compound & space group & case & functional & remark & result \\
\hline
TiTe4 & P4/mcc, no. 124 & - & DFT (LDA) & - & volume 28 Å³ per atom \\
Ti6ZnAs2 & P-62m & - & SCAN+rVV10 & doubtful: it includes the strain energy of another functional's geometry & formation energy -0.7 eV per atom \\
Pd5Al3 & P6_3/mcm, no. 193 & point defect V_{Al}^0, cell size N_atoms = 32 & rSCAN & - & density of states within about 0.4 eV of the Fermi level 0.364 states/eV per atom \\
Nb2AuC & R-3m, no. 166 & point defect V_{Au}^0, cell size N_atoms = 28 & DFT-r2SCAN & - & mean outward shift of the defect site's first shell of neighbours -0.047 Å; largest shift of a host atom 0.076 Å \\
NiAs-type MgTe & P63/mmc & Cr substituting for Mg, 1 in 24 & BLYP & - & net spin moment of the cell 4 μB; largest spin moment on one atom 3.937 μB \\
normal spinel magnesium aluminum oxide & - & point defect Fe_{Al}, 1 of 16 replaced & DFT-r2SCAN & - & net spin moment of the cell 5 μB; largest spin moment on one atom 4.137 μB \\
CaCu4In & F-43m, no. 216 & point defect V_{In}^0, cell size N_atoms = 24 & HSE12s & - & density of states within about 0.4 eV of the Fermi level 0.312 states/eV per atom \\
ZnSb2 (1 0 0) surface & P4_32_12, no. 96 & film thickness 8.9 Å & PET-OMat-S+D3(BJ) (machine-learned potential) & - & surface energy 0.6 J/m² \\